MS-B86bl gives FeMnSe3 (Cmc21) (remark: doubtful: it includes the strain energy of another functional's geometry) an enthalpy of formation of -0.2 eV atom⁻¹.